Relaxed structures from a DFT study of O on P's site at the P core of the 90° Shockley partial in InP (F-43m)

They can include metastable forms and reference structures, such as a clean host or a free molecule. Learned potentials proposed many of the starting structures, and made any amorphous part.

The defect in the dipole's cell (In288OP287, charge -1), relaxed in r2SCAN:
576
Lattice="20.4103 -20.5032 0.021 22.9027 20.5032 -0.0398 0 0 16.707" pbc="T T T"
P 11.41 -10.686 0.014
P 25.868 -10.65 0.006
In 21.09 -9.823 0.006
In 28.269 -9.813 0.008
P 21.141 -7.263 0.01
P 28.301 -7.265 0.02
In 8.95 -6.369 0.012
In 16.332 -6.398 0.001
In 23.549 -6.396 0.013
In 30.698 -6.423 0.046
P 8.85 -3.812 0.013
P 16.487 -3.843 0.001
P 23.734 -3.843 -0.004
In 18.936 -2.99 0.01
P 19.357 -0.456 0.004
P 26.501 -0.434 -0.008
In 8.181 0.41 0.034
In 21.762 0.439 -0.006
P 29.342 2.901 -0.012
P 36.874 2.946 -0.011
P 22.067 2.987 0.005
P 14.995 3.115 -0.012
In 17.375 3.897 0.005
In 24.489 3.854 0.005
P 31.871 6.312 0.021
P 17.44 6.44 0.008
P 24.598 6.413 0.002
In 34.288 7.225 -0.024
In 19.831 7.28 0.001
In 27.021 7.257 0.007
P 19.839 9.832 -0.001
P 27.052 9.821 -0.007
In 15.035 10.627 0.023
In 22.235 10.693 -0.012
In 29.473 10.677 -0.001
P 29.439 13.243 -0.022
P 22.177 13.25 -0.028
In 17.383 14.04 -0.021
In 24.583 14.102 -0.03
P 3.531 -0.44 0.058
In 31.819 3.709 0.071
P 15.004 13.17 0.072
In 33.162 -3.102 0.247
In 14.54 0.601 0.204
P 33.882 -0.629 0.808
In 12.049 0.603 1.469
P 35.951 -0.63 1.703
P 12.756 -3.718 1.933
In 12.672 -6.299 2.03
P 29.967 -0.486 2.028
In 40.886 0.45 2.037
P 11.417 3.048 2.016
In 6.747 3.896 2.033
In 13.776 3.959 2.048
In 9.057 7.283 2.037
P 20.82 16.638 2.03
In 23.211 17.504 2.034
P 22.869 20.054 2.045
P 17.623 -17.507 2.075
In 20.03 -16.648 2.088
P 19.909 -14.093 2.09
P 27.076 -14.06 2.071
In 15.019 -13.271 2.091
In 22.314 -13.241 2.093
P 15.033 -10.689 2.091
P 22.282 -10.684 2.094
P 29.443 -10.679 2.087
In 31.852 -9.896 2.093
In 10.211 -9.771 2.107
In 17.46 -9.826 2.095
In 24.68 -9.82 2.098
P 31.841 -7.362 2.105
P 17.518 -7.258 2.104
P 24.719 -7.267 2.099
P 10.231 -7.181 2.098
In 19.946 -6.406 2.101
In 27.118 -6.419 2.103
P 27.23 -3.867 2.092
P 5.215 -3.817 2.099
P 20.118 -3.848 2.106
In 36.496 -3.13 2.068
In 22.55 -2.975 2.089
In 29.621 -3.022 2.089
In 7.64 -2.914 2.139
In 15.286 -2.925 2.07
P 15.899 -0.435 2.128
P 22.894 -0.43 2.102
In 4.779 0.429 2.126
In 18.276 0.419 2.122
In 25.318 0.447 2.067
P 4.384 2.976 2.068
P 18.503 2.976 2.094
P 25.69 2.988 2.093
In 35.523 3.717 2.059
In 20.897 3.849 2.1
In 28.156 3.801 2.084
P 35.496 6.317 2.059
P 21.002 6.407 2.093
P 28.237 6.376 2.09
P 13.825 6.497 2.075
In 30.674 7.217 2.11
In 16.24 7.26 2.094
In 23.405 7.275 2.092
P 16.24 9.803 2.105
P 23.434 9.836 2.081
P 30.704 9.807 2.085
In 18.63 10.663 2.085
In 25.847 10.692 2.081
P 18.58 13.214 2.074
P 25.808 13.255 2.065
In 20.967 14.085 2.064
In 28.225 14.125 2.069
In 34.225 -6.544 2.205
P 33.016 2.858 2.214
P 7.234 -0.374 2.252
P 34.156 -4.014 2.366
In 32.306 0.382 2.565
P 12.313 -0.413 3.861
In 37.092 0.427 3.918
P 39.577 -0.436 4.028
In 11.643 -2.882 4.091
In 28.828 0.409 4.098
P 14.908 2.989 4.128
P 36.846 2.97 4.12
P 7.867 3.107 4.145
In 39.283 3.836 4.114
In 10.257 3.942 4.117
P 10.249 6.484 4.127
P 24.424 16.645 4.133
In 19.631 17.526 4.11
P 21.224 -17.52 4.176
In 23.623 -16.662 4.183
P 16.272 -14.105 4.172
P 23.501 -14.107 4.182
In 25.895 -13.251 4.178
In 18.691 -13.248 4.177
P 11.418 -10.679 4.189
P 18.674 -10.687 4.179
P 25.849 -10.699 4.183
In 28.245 -9.871 4.179
In 13.832 -9.768 4.17
In 21.087 -9.831 4.182
P 21.142 -7.273 4.185
P 28.245 -7.332 4.189
P 13.863 -7.181 4.153
In 30.654 -6.583 4.194
In 16.315 -6.363 4.189
In 23.547 -6.402 4.186
In 9.028 -6.239 4.189
P 30.622 -4.066 4.185
P 37.697 -3.904 4.167
P 16.447 -3.799 4.201
P 23.699 -3.849 4.189
P 9.062 -3.631 4.198
In 3.928 -2.995 4.179
In 18.924 -2.972 4.198
In 26.103 -2.981 4.185
P 3.546 -0.449 4.176
P 26.433 -0.439 4.179
In 1.146 0.433 4.152
In 14.708 0.412 4.204
In 21.766 0.433 4.222
P 29.35 2.935 4.203
P 22.08 2.984 4.188
In 17.305 3.824 4.171
In 24.5 3.855 4.183
P 31.875 6.341 4.225
P 17.403 6.382 4.18
P 24.611 6.418 4.178
In 19.798 7.248 4.178
In 34.302 7.234 4.154
In 12.646 7.293 4.176
In 27.038 7.264 4.176
P 12.634 9.831 4.182
P 19.821 9.805 4.172
P 27.079 9.839 4.165
In 15.048 10.605 4.203
In 22.218 10.675 4.168
In 29.5 10.726 4.163
P 15.031 13.14 4.24
P 22.17 13.232 4.153
P 29.506 13.31 4.151
In 17.393 14.047 4.168
In 24.573 14.09 4.151
P 19.343 -0.436 4.261
In 31.848 3.755 4.299
In 32.92 -3.13 4.436
In 8.354 0.588 4.385
P 32.249 -0.647 5.068
In 10.838 0.593 5.659
P 30.208 -0.632 5.999
P 36.169 -0.504 6.054
In 40.816 0.43 6.129
P 17.595 -17.519 6.249
In 36.506 -3.05 6.242
P 11.422 3.045 6.184
In 13.809 3.874 6.236
P 35.556 6.404 6.241
In 9.058 7.28 6.229
P 25.799 13.238 6.239
In 20.967 14.095 6.237
In 28.214 14.101 6.235
P 20.813 16.653 6.215
In 23.205 17.52 6.221
P 22.849 20.072 6.185
In 20.011 -16.664 6.261
P 19.898 -14.104 6.268
P 27.075 -14.065 6.281
In 22.305 -13.252 6.271
In 15.069 -13.223 6.263
P 15.054 -10.654 6.255
P 22.275 -10.692 6.273
P 29.444 -10.677 6.271
In 31.847 -9.872 6.298
In 10.215 -9.768 6.276
In 17.48 -9.812 6.268
In 24.672 -9.827 6.268
P 17.537 -7.251 6.264
P 24.71 -7.273 6.277
P 31.841 -7.333 6.304
P 10.231 -7.179 6.276
In 34.239 -6.543 6.337
In 19.963 -6.402 6.275
In 27.112 -6.445 6.279
In 12.672 -6.298 6.265
P 27.204 -3.894 6.291
P 5.195 -3.847 6.259
P 20.138 -3.848 6.28
P 12.745 -3.713 6.273
In 29.596 -3.117 6.29
In 22.572 -2.978 6.299
In 7.607 -2.923 6.264
In 15.254 -2.909 6.309
P 6.99 -0.433 6.321
P 22.954 -0.438 6.297
In 4.622 0.423 6.301
In 18.112 0.43 6.335
In 25.363 0.451 6.299
P 4.375 2.982 6.259
P 18.477 2.976 6.268
P 25.689 2.996 6.281
In 20.883 3.839 6.268
In 28.139 3.823 6.278
In 35.637 3.84 6.254
In 6.748 3.888 6.262
P 13.818 6.434 6.259
P 20.994 6.401 6.266
P 28.234 6.392 6.274
In 16.226 7.232 6.27
In 23.4 7.266 6.263
In 30.661 7.261 6.289
P 16.242 9.776 6.284
P 23.429 9.826 6.256
P 30.698 9.838 6.26
In 18.629 10.65 6.262
In 25.844 10.676 6.252
P 18.589 13.201 6.251
P 34.193 -4.007 6.416
P 15.649 -0.369 6.43
P 33.221 2.935 6.386
In 33.884 0.454 6.69
P 10.57 -0.433 8.036
In 37.364 0.39 8.119
P 13.898 -7.227 8.33
P 37.65 -3.927 8.349
In 11.269 -2.902 8.264
P 39.752 -0.456 8.261
P 26.658 -0.434 8.313
In 29.159 0.37 8.309
P 29.402 2.929 8.344
P 36.874 2.927 8.321
P 7.927 2.988 8.329
P 14.993 3.117 8.345
In 39.282 3.846 8.313
In 10.286 3.905 8.284
P 10.245 6.455 8.314
In 34.305 7.248 8.336
In 12.638 7.286 8.348
P 27.053 9.818 8.347
In 22.233 10.696 8.343
P 29.439 13.244 8.333
P 22.176 13.253 8.331
In 17.391 14.034 8.334
In 24.582 14.104 8.327
P 24.443 16.661 8.309
In 19.605 17.49 8.314
P 21.209 -17.521 8.355
In 23.605 -16.658 8.362
P 16.278 -14.093 8.356
P 23.505 -14.097 8.361
In 18.697 -13.238 8.361
In 25.888 -13.197 8.352
P 11.417 -10.668 8.369
P 18.679 -10.674 8.362
P 25.869 -10.648 8.358
In 13.843 -9.799 8.351
In 21.095 -9.819 8.364
In 28.269 -9.808 8.351
P 21.151 -7.257 8.369
P 28.305 -7.256 8.369
In 8.95 -6.368 8.368
In 16.339 -6.392 8.357
In 23.561 -6.389 8.371
In 30.707 -6.42 8.378
P 8.849 -3.811 8.368
P 16.495 -3.837 8.355
P 23.763 -3.832 8.395
In 3.953 -2.979 8.356
In 18.946 -2.984 8.368
In 26.193 -2.962 8.415
P 19.373 -0.45 8.366
P 3.525 -0.44 8.42
In 1.097 0.425 8.353
In 8.181 0.41 8.394
In 21.783 0.44 8.371
P 22.069 2.99 8.361
In 31.87 3.779 8.426
In 17.372 3.9 8.361
In 24.49 3.858 8.365
P 17.437 6.443 8.364
P 24.598 6.416 8.357
P 31.88 6.36 8.368
In 19.828 7.285 8.355
In 27.024 7.253 8.362
P 12.62 9.837 8.379
P 19.837 9.836 8.355
In 15.043 10.595 8.37
In 29.472 10.679 8.354
P 15.022 13.131 8.39
P 30.779 -3.863 8.453
In 33.197 -3.102 8.558
In 14.536 0.603 8.56
P 33.955 -0.636 9.051
In 12.047 0.602 9.825
P 35.985 -0.642 10.007
P 12.755 -3.717 10.286
P 17.612 -17.512 10.435
In 20.021 -16.651 10.446
P 19.909 -14.093 10.447
P 27.079 -14.045 10.427
In 15.025 -13.27 10.446
In 22.316 -13.237 10.449
P 15.038 -10.687 10.445
P 29.438 -10.654 10.442
In 12.672 -6.298 10.385
In 15.283 -2.925 10.42
P 22.981 -0.422 10.449
In 25.445 0.438 10.425
In 40.826 0.438 10.394
P 4.388 2.983 10.425
P 11.417 3.047 10.374
P 18.503 2.982 10.447
P 25.712 2.99 10.44
In 35.531 3.713 10.408
In 6.749 3.907 10.39
In 13.777 3.954 10.409
P 35.507 6.316 10.409
P 21.002 6.413 10.445
P 28.247 6.372 10.44
P 13.832 6.491 10.445
In 9.059 7.302 10.395
In 23.405 7.279 10.445
P 23.434 9.839 10.435
P 30.705 9.813 10.441
In 18.631 10.667 10.444
In 25.847 10.694 10.433
P 18.575 13.218 10.438
P 25.808 13.257 10.42
In 20.961 14.09 10.422
In 28.225 14.125 10.425
P 20.815 16.643 10.402
In 23.204 17.512 10.396
P 22.829 20.059 10.396
P 22.293 -10.678 10.451
In 10.215 -9.77 10.466
In 17.464 -9.822 10.451
In 24.692 -9.811 10.454
In 31.824 -9.82 10.487
P 17.525 -7.254 10.459
P 24.735 -7.255 10.458
P 31.801 -7.255 10.511
P 10.232 -7.18 10.454
In 34.243 -6.613 10.51
In 19.954 -6.4 10.458
In 27.13 -6.405 10.456
P 27.344 -3.858 10.528
P 5.216 -3.816 10.456
P 20.123 -3.84 10.466
In 36.431 -3.145 10.458
In 22.553 -2.96 10.46
In 7.64 -2.913 10.494
P 30.108 -0.528 10.504
P 15.899 -0.435 10.479
In 4.776 0.434 10.485
In 18.273 0.425 10.474
P 33.027 2.904 10.543
In 28.175 3.795 10.455
In 20.896 3.856 10.452
In 30.679 7.227 10.474
In 16.243 7.261 10.454
P 16.243 9.804 10.467
P 7.231 -0.373 10.61
P 34.098 -4.116 10.665
In 29.775 -3.082 10.67
In 32.468 0.405 10.842
P 12.313 -0.415 12.214
In 36.962 0.37 12.33
In 11.643 -2.883 12.445
P 39.517 -0.434 12.393
P 21.229 -17.511 12.53
In 23.628 -16.644 12.536
P 16.263 -14.122 12.528
P 23.521 -14.084 12.536
In 18.682 -13.255 12.533
In 25.915 -13.209 12.532
P 11.421 -10.69 12.544
P 18.676 -10.691 12.534
P 25.896 -10.644 12.538
In 13.831 -9.773 12.524
In 21.09 -9.83 12.537
In 28.297 -9.781 12.536
P 21.151 -7.269 12.54
P 13.862 -7.185 12.506
P 28.321 -7.208 12.549
In 16.312 -6.365 12.541
In 23.557 -6.391 12.544
In 9.029 -6.24 12.544
P 37.655 -3.895 12.543
P 23.721 -3.837 12.546
In 3.927 -2.99 12.533
In 18.908 -2.966 12.544
P 3.53 -0.445 12.527
P 26.551 -0.428 12.548
In 1.123 0.436 12.501
In 21.785 0.437 12.545
P 36.814 2.936 12.479
P 14.914 2.981 12.481
P 22.085 2.988 12.532
P 7.87 3.114 12.498
In 17.307 3.828 12.527
In 39.25 3.811 12.474
In 24.507 3.854 12.53
In 10.259 3.95 12.471
P 17.407 6.387 12.54
P 24.615 6.418 12.525
P 10.251 6.495 12.48
In 34.307 7.219 12.511
In 12.644 7.312 12.529
In 19.801 7.251 12.533
In 27.04 7.268 12.523
P 19.823 9.807 12.528
P 27.08 9.841 12.515
P 12.634 9.857 12.534
In 22.22 10.678 12.523
In 29.503 10.724 12.522
P 22.168 13.235 12.509
P 29.508 13.309 12.506
In 17.376 14.058 12.527
In 24.57 14.093 12.505
P 24.424 16.649 12.488
In 19.594 17.54 12.469
In 30.673 -6.238 12.568
O 30.696 -3.951 12.568
P 16.437 -3.8 12.551
P 9.063 -3.632 12.551
In 26.124 -2.957 12.566
P 19.355 -0.434 12.6
In 14.708 0.406 12.556
P 29.361 2.941 12.567
P 31.88 6.336 12.579
In 15.055 10.617 12.565
P 15.016 13.148 12.599
In 32.838 -3.175 12.691
P 33.544 -0.808 12.708
In 29.017 0.383 12.651
In 8.356 0.594 12.737
In 31.846 3.746 12.658
In 10.84 0.595 14.01
In 29.727 -2.978 14.516
In 40.783 0.419 14.482
P 11.425 3.047 14.534
P 22.831 20.075 14.538
P 17.585 -17.524 14.603
In 20.002 -16.666 14.612
P 19.899 -14.104 14.621
P 27.083 -14.049 14.632
In 15.045 -13.248 14.615
In 22.308 -13.247 14.623
P 15.044 -10.674 14.607
P 22.286 -10.685 14.625
P 29.449 -10.649 14.623
In 10.215 -9.775 14.629
In 17.47 -9.823 14.619
In 24.685 -9.814 14.621
In 31.831 -9.789 14.611
P 17.529 -7.26 14.615
P 24.727 -7.259 14.631
P 10.23 -7.185 14.629
P 31.821 -7.222 14.62
In 19.954 -6.406 14.624
In 27.125 -6.415 14.644
In 12.67 -6.302 14.618
P 20.115 -3.852 14.621
P 27.337 -3.874 14.595
P 5.197 -3.847 14.61
P 12.742 -3.716 14.626
In 22.539 -2.975 14.63
In 36.421 -2.989 14.585
In 7.608 -2.921 14.616
P 30.37 -0.536 14.595
P 36.188 -0.454 14.578
P 22.939 -0.437 14.628
In 4.621 0.429 14.645
In 25.351 0.45 14.613
P 4.38 2.99 14.609
P 18.48 2.974 14.619
P 25.688 2.997 14.626
In 20.888 3.837 14.616
In 28.139 3.841 14.634
In 35.586 3.769 14.615
In 6.752 3.901 14.612
In 13.814 3.871 14.584
P 13.826 6.43 14.596
P 20.998 6.399 14.618
P 28.231 6.406 14.624
P 35.536 6.353 14.599
In 16.228 7.243 14.628
In 30.667 7.246 14.648
In 9.064 7.302 14.578
In 23.404 7.263 14.613
P 16.241 9.79 14.649
P 23.432 9.824 14.608
P 30.701 9.827 14.616
In 18.631 10.654 14.616
In 25.845 10.676 14.603
P 18.581 13.203 14.603
P 25.8 13.238 14.589
In 20.96 14.1 14.59
In 28.215 14.102 14.587
P 20.805 16.657 14.558
In 23.197 17.524 14.569
In 34.247 -6.51 14.712
In 15.25 -2.911 14.662
P 6.989 -0.431 14.669
In 18.115 0.429 14.675
P 33.162 2.854 14.739
P 34.096 -3.989 14.755
P 15.652 -0.372 14.779
In 33.669 0.31 14.96
P 10.572 -0.432 16.386
In 28.969 0.329 16.528
In 11.27 -2.902 16.617
In 37.399 0.422 16.566
In 10.287 3.906 16.632
P 21.21 -17.522 16.702
In 23.606 -16.659 16.712
P 16.276 -14.087 16.708
P 23.506 -14.098 16.712
In 18.695 -13.237 16.711
In 25.888 -13.199 16.706
P 18.675 -10.675 16.712
In 13.834 -9.811 16.701
P 13.892 -7.236 16.682
P 30.768 -3.88 16.689
P 37.637 -3.923 16.652
In 3.954 -2.979 16.704
In 26.155 -2.966 16.683
P 39.776 -0.453 16.654
In 1.103 0.425 16.694
P 7.928 2.989 16.677
In 39.281 3.857 16.667
P 10.248 6.457 16.658
In 12.641 7.289 16.671
P 12.623 9.84 16.667
P 24.444 16.659 16.653
In 19.594 17.492 16.653
